We ran r²SCAN on K<sub>2</sub>Hf(BO<sub>3</sub>)<sub>2</sub> (P-3m1) and found that its density ρ is 4.07 g/cm^3, its energy relative to competing phases is 42 meV per atom and its E<sub>coh</sub> is 6.24 eV atom⁻¹.
When NbFeIr2 (P4/mmm) is calculated with r²SCAN, the density ρ is 15.17 g/cm^3, the energy relative to competing phases is 102 meV per atom, the E<sub>coh</sub> is 6.72 eV atom⁻¹ and the DOS at the Fermi level is 0.60 per eV per atom.